Simulation summary

1. Fm-3m KF(100) deposited on Immm CsS(101): r²SCAN+rVV10 with HSE06 band edges barrier height for holes going from KF to CsS -3.93 eV, barrier height for electrons going from CsS to KF 1.77 eV
2. R-3m CuAlO$_{2}$(01-12) deposited on P-4m2 AlInP$_{2}$(100) [zincblende (110)]: r²SCAN+rVV10 with HSE06 band edges barrier height for holes going from CuAlO$_{2}$ to AlInP$_{2}$ -0.539 eV, barrier height for electrons going from AlInP$_{2}$ to CuAlO$_{2}$ 0.771 eV
3. Im-3m K(100)/Fm-3m KF(100): r²SCAN+rVV10 (remark: this method failed a lab check: work of separation) work of separation per unit area 0.178 J m-2
4. Ca4Au2O9 (P-3c1), partner: Ag(111): r²SCAN+rVV10 work of adhesion to Ag(111) (r2SCAN+rVV10) 1.34 J m-2